First-principles data

formula	method	Schottky barrier to the conduction band [eV]
TiAl(101)/WO₃(001) (monoclinic tungsten trioxide structure)	r2SCAN+rVV10 with HSE06 band edges	-0.08